Simulation summary

When Se_N (next to 2 Ga and 2 In) in In₂GaN₂As (space group C2, no. 5) (1 in 10) is calculated with DFT (PBE), the D(E) averaged from about 0.4 eV below to about 0.4 eV above E_F is 0.123 states/eV per atom.
We ran WC on a neutral B vacancy in AlBN2 (space group P-4m2) (64-atom cell) and found that its net spin magnetisation per cell is 3 μB and its maximum local spin moment is 0.517 μB.